ωB97M-V//r2SCAN+rVV10 run on ZnF2(110) with a single extra ZnF2 formula unit, reaction Zn* + 2 F* + 2 Al(CH3)3(g) → Zn(CH3)2(g) + 2 AlF(CH3)2(g) at the added Zn atom (originally bonded to 5 F), cell area 1.65 nm² (remark: r2SCAN+rVV10 missed its lab check on which materials etch) finished: overall reaction energy, normalized per atom removed = -0.13 eV
r2SCAN+rVV10 run on Ru(0001) with one atom added on the surface, reaction Ru* + 3 Hhfac(g) → Ru(hfac)3(g) + 1.5 H2(g) at the added Ru atom (originally bonded to 3 Ru), cell area 1.57 nm² (remark: not checked against measurements) finished: overall reaction energy, normalized per atom removed = -1.33 eV
r2SCAN+rVV10 run on fluorinated (10-10)-oriented wurtzite ZnO, fluorine areal density 11.9×10¹⁴ cm⁻², reaction Zn* + 2 F* + HI(g) → Zn vacancy + ZnFI(g) + HF(g) at a top Zn atom (originally bonded to 4 F and 1 O), cell area 1.34 nm² (remark: this method missed its lab check on which materials etch; the surface is metastable, as it has a lower form) finished: overall reaction energy, normalized per atom removed = 1.82 eV
HSE06-D3(BJ)//r2SCAN+rVV10 run on AlOF in the amorphous phase, reaction Al* + 3 F* + 3 SiH4(g) → Al vacancy + AlH3(g) + 3 SiH3F(g) at a top Al atom (originally bonded to 4 F and 2 O), rebuilt surface geometry, in-plane cell area 1.39 nm² (remark: r2SCAN+rVV10 missed its lab check on which materials etch; one site of one small amorphous model) finished: overall reaction energy, normalized per atom removed = 7.09 eV